Crystal & Space group & Functional & Result \\
\hline
RhInGe & P$\bar{6}$2m & r²SCAN & PDOS(E$_{F}$) of rhodium 4d orbitals per eV per atom of Rh 0.47; PDOS(E$_{F}$) of indium 5s orbitals per eV per atom of In 0.075; PDOS(E$_{F}$) of indium 5p orbitals per eV per atom of In 0.17; PDOS(E$_{F}$) of germanium 4s orbitals per eV per atom of Ge 0.091; PDOS(E$_{F}$) of germanium 4p orbitals per eV per atom of Ge 0.31 \\
Rb$_{2}$TmBiS$_{4}$ & P2/m & r²SCAN+rVV10 & zz component of the Bi electric-field-gradient tensor in its principal axis system 3.56 ×10²¹ V/m²; EFG asymmetry parameter η at the Bi site 0.17; Bi quadrupolar coupling magnitude 36.3 MHz; highest NQR transition frequency for Bi 6.04 MHz \\